First-principles data

Q: What does DFT-r2SCAN give for a silicon dangling bond with three oxygen back bonds near the interface between SiO2 and Si(001) (model 4) (3.3 Å into the amorphous SiO2 from interface 1, total charge 0, reaction: Si• + H2O → Si-OH + H) (remark: one path at one site in one model; the bonds that change differ from those named; a higher saddle may be missing; only one step of a longer route, starting from an intermediate; only H's modes are counted; not checked against measurements)?
A: The zero-point vibrational energy (ZPVE) correction to the forward barrier height, with H is -0.229 eV, the zero-point energy contribution to the forward reaction barrier for deuterium is -0.162 eV, the zero-point vibrational energy correction to the reverse activation barrier, ordinary hydrogen (¹H) is 0.014 eV, the ΔE_ZPE,rev (D) is 0.010 eV, the reaction ZPE change, products minus reactants, with ¹H is -0.243 eV and the zero-point energy contribution to ΔE of reaction, with deuterium is -0.172 eV.

Task: estimate the DFT-r2SCAN result for an oxygen vacancy close to the interface between amorphous Al2O3 and (-201) β-Ga2O3 (1.0 Å into the amorphous Al2O3 from interface 2, total charge 0, reaction: the O vacancy + H2 → 2 H on its cations) (remark: one path at one site in one model; only H's modes are counted, with one too many at the saddle; not checked against measurements).
Answer: zero-point vibrational energy (ZPVE) correction to the forward barrier height, with H -0.083 eV, zero-point energy contribution to the forward reaction barrier for deuterium -0.059 eV, zero-point vibrational energy correction to the reverse activation barrier, ordinary hydrogen (¹H) -0.081 eV, ΔE_ZPE,rev (D) -0.058 eV, reaction ZPE change, products minus reactants, with ¹H -0.002 eV and zero-point energy contribution to ΔE of reaction, with deuterium -0.001 eV

Task: estimate the DFT-r2SCAN result for a two-Si-backed N dangling-bond trap near the Si3N4-on-Si(001) interface (1.6 Å into the amorphous Si3N4 from interface 1, total charge +1, reaction: N-H → bare N + H in a nearby bond) (remark: one path at one site in one model; the bonds that change differ from those named; the products have a lower arrangement; a carrier stays in the bands, so the reacting atoms have another charge; only H's modes are counted; not checked against measurements).
Answer: zero-point vibrational energy (ZPVE) correction to the forward barrier height, with H -0.199 eV, zero-point energy contribution to the forward reaction barrier for deuterium -0.140 eV, zero-point vibrational energy correction to the reverse activation barrier, ordinary hydrogen (¹H) -0.053 eV, ΔE_ZPE,rev (D) -0.037 eV, reaction ZPE change, products minus reactants, with ¹H -0.146 eV and zero-point energy contribution to ΔE of reaction, with deuterium -0.103 eV

Q: What does DFT-r2SCAN give for a regular O atom near the interface of SiO2 on Si0.75Ge0.25(001) strained to Si (0.2 Å into the Si0.75Ge0.25 from interface 2, total charge +1, reaction: H in a bond of the channel → H on the interface's O) (remark: one path at one site in one model; more than one step, with one saddle converged; only H's modes are counted; not checked against measurements)?
A: The zero-point vibrational energy (ZPVE) correction to the forward barrier height, with H is -0.109 eV, the zero-point energy contribution to the forward reaction barrier for deuterium is -0.077 eV, the zero-point vibrational energy correction to the reverse activation barrier, ordinary hydrogen (¹H) is -0.215 eV, the ΔE_ZPE,rev (D) is -0.152 eV, the reaction ZPE change, products minus reactants, with ¹H is 0.105 eV and the zero-point energy contribution to ΔE of reaction, with deuterium is 0.075 eV.

Q: What does r²SCAN+rVV10 give for an O vacancy near the interface of amorphous HfO2 on monolayer WSe2 (1.5 Å into the amorphous HfO2 from interface 2, total charge +1, reaction: H in the O vacancy → the vacancy + H on a nearby anion) (remark: one path at one site in one model; may include a change elsewhere in the stack; only H's modes are counted; not checked against measurements)?
A: The zero-point vibrational energy (ZPVE) correction to the forward barrier height, with H is -0.060 eV, the zero-point energy contribution to the forward reaction barrier for deuterium is -0.042 eV, the zero-point vibrational energy correction to the reverse activation barrier, ordinary hydrogen (¹H) is -0.178 eV, the ΔE_ZPE,rev (D) is -0.126 eV, the reaction ZPE change, products minus reactants, with ¹H is 0.118 eV and the zero-point energy contribution to ΔE of reaction, with deuterium is 0.084 eV.

Q: What does r²SCAN+rVV10 give for an S vacancy near the interface of amorphous HfO2 on monolayer MoS2 (1.5 Å into the monolayer MoS2 from interface 1, total charge +2, reaction: H in the S vacancy + H on a nearby anion → the vacancy + H2) (remark: one path at one site in one model; the H2 is bound to the site; only H's modes are counted; not checked against measurements)?
A: The zero-point vibrational energy (ZPVE) correction to the forward barrier height, with H is -0.065 eV, the zero-point energy contribution to the forward reaction barrier for deuterium is -0.046 eV, the zero-point vibrational energy correction to the reverse activation barrier, ordinary hydrogen (¹H) is -0.107 eV, the ΔE_ZPE,rev (D) is -0.076 eV, the reaction ZPE change, products minus reactants, with ¹H is 0.042 eV and the zero-point energy contribution to ΔE of reaction, with deuterium is 0.030 eV.

Task: estimate the DFT-r2SCAN result for the oxygen monovacancy in the near-interface region of nitrogen-incorporated SiO2 on the 4H-SiC polar faces (5.6 Å into the amorphous SiO2 from interface 1, the Si face, (0001), of 4H-SiC against nitrided SiO2, total charge 0, reaction: Si-Si + H2O → Si-OH + H-Si) (remark: one path at one site in one model; may include a change elsewhere in the stack; only H's modes are counted, with one too many at the saddle; not checked against measurements).
Answer: zero-point vibrational energy (ZPVE) correction to the forward barrier height, with H -0.036 eV, zero-point energy contribution to the forward reaction barrier for deuterium -0.025 eV, zero-point vibrational energy correction to the reverse activation barrier, ordinary hydrogen (¹H) 0.041 eV, ΔE_ZPE,rev (D) 0.029 eV, reaction ZPE change, products minus reactants, with ¹H -0.077 eV and zero-point energy contribution to ΔE of reaction, with deuterium -0.055 eV